Simulation summary

* C$_{3}$HfTi$_{2}$ [P3m1, No. 156]: MACE-MPA-0 (machine-learned potential) lowest optical phonon at the zone centre (negative if imaginary) 83.26 cm⁻¹